LAK on r2SCAN geometries gives an O atom (bonded to 4 In; 3.29 Å from the defect) at an O vacancy holding one H (charge +1; as H on metal; the missing O was bonded to 1 In and 2 Zn; nearest metals In at 1.8 Å, Zn at 2.1 Å, Zn at 2.7 Å, In at 3.6 Å and In at 3.6 Å) in amorphous In-Zn mixed oxide with a molar In-to-Zn ratio of 5:1 (remark: such values missed their lab check; a learned potential made the glass; the sign means little, as η is near 1) a ¹⁷O quadrupolar coupling constant C_Q of -2.00 MHz.

transition-state theory on r2SCAN-D4//PBE0-D3(BJ) predicts that the gas-phase reaction GaH2(OMe) → GaH3 + HCHO (remark: not checked against measurements; the saddle lies below the separated products) has a log10(k∞/s⁻¹) at 200 °C of -1.9, a log10(k∞/s⁻¹) at 300 °C of 0.7 and a log10(k∞/s⁻¹) at 400 °C of 2.6.

r2SCAN on HSE06 geometries predicts that a vacancy–Mg defect pair (v_{Al}–Mg_{Al}) in α-Al2O3 (charge -1, spin 1/2, about C1 symmetry, nucleus: Mg with 5 O at 1.90 to 2.07 Å, part of the defect, 3.74 Å from the atom with the most spin) (remark: the ground state is unsure) has a ²⁵Mg quadrupolar coupling constant CQ of 10.1 MHz and a N↑ − N↓ in the atom's Voronoi cell of 0.000 electrons.

r2SCAN+rVV10 predicts that EtCOOH adsorbed on a free monolayer of MoS2 (coverage 0.72 per nm², intact) has a surface deformation energy of 0.00 eV, a ΔE_def of the adsorbate of 0.00 eV, an interaction energy between the deformed adsorbate and the deformed surface of -0.38 eV and an E_ads,nl (nonlocal dispersion part of the adsorption energy) of -0.27 eV.

DFT (LDA) gives wurtzite-type AlN with gadolinium substituted on 16.7% of the cation sites ((0001) film, +1% epitaxial strain, one Al40Gd8N48 SQS supercell, single-domain state) (remark: not checked against measurements) a piezoelectric constant e33 of 1.99 C m⁻², a piezoelectric constant e31 of -0.72 C m⁻², a piezoelectric constant e15 of -0.37 C m⁻² and a piezoelectric modulus e31,f of a laterally clamped film of -1.58 C m⁻².

DFT-PBEsol gives wurtzite-type GaN with zinc substituted on 8.33% and tantalum on 4.17% of the cation sites (fully relaxed, single Ga42Zn4Ta2N48 SQS, single domain) (remark: not checked against measurements) an elastic modulus C11 of 322 GPa, an elastic modulus C12 of 127 GPa, an elastic modulus C13 of 98 GPa, an elastic modulus C33 of 350 GPa and an elastic modulus C44 of 84 GPa.

r2SCAN with HSE06 band edges predicts that Ga on C's site in 3C-SiC [F-43m] (remark: this method missed its lab check on levels) has an E_ZPL (hole capture, initial charge -1) of 1.80 eV, a reorganization energy for hole capture by the q = -1 defect of 0.33 eV, a mean phonon energy ħω for hole capture at q = -1 of 78 meV, a lower bound on the Huang–Rhys factor S for hole capture in charge state -1 of 4.2, a ΔEb (classical, nonradiative hole capture, q = -1) of 1.63 eV and an emission bandwidth at room temperature for hole capture by a center of charge -1 of 0.40 eV.

rev-vdW-DF2 gives the reaction CO2* → CO* + O* on Ru(0001) precovered with 5.9 O per nm² (1.02 nm² cell) (remark: this method missed its lab check on clean surfaces' barriers; the barrier may be too high, as the path starts above the reactants' lowest state; it binds differently on the clean surface) a transition-state energy relative to that on the clean surface, both referenced to the gas phase of 0.70 eV.